DFT (r2SCAN) gives Ba2Pt3Zn6 in P31m a density of states within about 0.4 eV of the Fermi energy of 0.371 states/eV per atom.